First-principles data

Formula, Case, Functional, Remark, Result
gaseous SiH3(Me-amd), "name: (N,N'-dimethylacetamidinato)silane", binary-encounter-Bethe (BEB) theory on Hartree-Fock orbitals with an ωB97M-V threshold, not checked against measurements, total electron impact ionisation cross-section at 10 eV 0.323 Å²; total electron impact ionisation cross-section at 12 eV 0.814 Å²; total electron impact ionisation cross-section at 15 eV 2.30 Å²; total electron impact ionisation cross-section at 20 eV 6.06 Å²; total electron impact ionisation cross-section at 30 eV 12.0 Å²; total electron impact ionisation cross-section at 50 eV 16.9 Å²
low-density non-crystalline InGaZnO4 (mass density 4.75 g/cm³), "In atom (neighbours O at 2.07, 2.16, 2.20, 2.27, 2.27 and 2.31 Å; nearest metal Ga at 2.99 Å), defect-free, quenched sample 5", LAK ΔSCF on r2SCAN geometries, not checked against measurements; a learned potential made the glass, In 3d binding energy relative to the average for indium in the defect-free film -0.13 eV
gaseous AlH2(CO), name: carbonyldihydridoaluminium, ωB97M-V//ωB97X-D3(BJ), not checked against measurements, adiabatic ionization energy 6.85 eV
amorphous In-Ga-Zn oxide (In:Ga:Zn = 10:1:1), defect-free, r2SCAN with semicore states, such values missed their lab check; a learned potential made the glass, "per-sample mean magnitude of the ¹⁷O nuclear quadrupole coupling constant C_Q, averaged across 4 quenched samples 3.04 MHz; ¹⁷O NMR quadrupolar coupling C_Q (mean absolute value, minimum over 4 melt-quench models) 2.94 MHz; mean absolute ¹⁷O quadrupolar coupling constant C_Q (maximum of 4 quenched samples) 3.15 MHz; scatter (1σ) of the mean size of the quadrupole coupling C_Q of ¹⁷O (over 4 quenched samples) 0.09 MHz; mean size of the quadrupole coupling C_Q of ⁶⁷Zn (mean over 4 quenched samples) 21.8 MHz; mean size of the quadrupole coupling C_Q of ⁶⁷Zn (lowest of 4 quenched samples) 15.8 MHz"
"dissociative electron ionisation of an isolated TiOBr molecule into TiO⁺, atomic bromine and 2 outgoing electrons", -, CCSD(T)//ωB97X-D3(BJ), not checked against measurements; some of this molecule's thresholds have a large triples correction, 0 K thermochemical threshold energy 10.87 eV
"fluorinated monoclinic HfO2(-111), with 18.3 F per nm²", "ligand transfer F* + AlCl(CH3)2 → CH3* + AlFCl(CH3), which hands CH3 to a top Hf atom (originally bonded to 5 F and 3 O), 1.31 nm² cell", transition-state theory on HSE06-D3(BJ)//r2SCAN+rVV10, "r2SCAN+rVV10 missed its lab check on barriers; a higher saddle may lie on the way; other bonds change too; the barrier may be largely the molecule's release from another site; the products lie above the transition state; the starting site has a lower form; the surface is metastable, as it has a lower form", log10 of the rate per empty site in s⁻¹ for gas-phase reactant at 1 Torr crossing the barrier at 350 °C 2.5; log10 of the kinetic constant in s⁻¹ for the adsorbed molecule passing over the barrier at 150 °C -0.8; log10 of the kinetic constant in s⁻¹ for the adsorbed molecule passing over the barrier at 250 °C 1.7; log10 of the kinetic constant in s⁻¹ for the adsorbed molecule passing over the barrier at 350 °C 3.4
"bis(1-dimethylamino-2-methyl-2-propoxo)germanium adsorbed on hydroxylated α-Al2O3(0001), with 15.3 bridging OH per nm²", "coverage 0.73 per nm², intact", r2SCAN+rVV10, not checked against measurements, E_ads (negative for stable adsorption) -1.25 eV
wurtzite-type Al0.67Sc0.33N containing Si at 12.5% of cation sites and charge-balancing cation vacancies at 4.17% of cation sites, "stress-free, one quasi-random Al24Sc16Si6N48 cell", PBEsol, -, √(C33^D/ρ) 8.51 km s⁻¹
"Sc-doped InGaZnO4 (R3m, 25% of Ga sites substituted, 3.1×10²¹ cm⁻³)", "crystal with Ga and Zn in separate layers, periodic array of neutral dopants, at the undoped r2SCAN lattice, no spin-orbit coupling", TASK on r2SCAN geometries, not checked against measurements, "VBM shift upon doping, with host-core alignment -0.007 eV; unfolded spectral weight of the valence band maximum 98 %; VBM weight on Sc 0.5 %; shift of the conduction band minimum on doping, referenced to the host atomic cores 0.264 eV; unfolded weight at the conduction band edge Ec 93 %; projection of the CBM state onto Sc 1.3 %"
amorphous phase of In-Ga-Zn-O with 1:1:2 cation stoichiometry, "Zn atom (bonded to 4 O at 1.93 to 2.05 Å) (the lower in coupling of 2 such), defect-free, quenched sample 5", r2SCAN, such values missed their lab check; a learned potential made the glass, zinc-67 quadrupolar coupling C_Q -14.5 MHz; EFG asymmetry parameter η 0.82
gaseous Fe(CO)3, -, r2SCAN-D4//PBE0-D3(BJ), -, EBS − ET (broken-symmetry singlet vs triplet) 41.5 kJ mol⁻¹
clean Al(111), "surface Al atom (bonded to 9 Al, and to N of the adsorbate; 0.3 Å above the adsorbate-free surface's top heavy atom) beside intact adsorbed aniline, coverage 0.91 per nm²", RPBE ΔSCF on r2SCAN+rVV10 geometries, "its lab check passed, but had no case like this", binding energy Eb of the aluminum 2p3/2 level with respect to the Fermi energy after calibration to one experimental line 73.08 eV; Al 2p3/2 relative binding energy (substrate line set to zero) 0.44 eV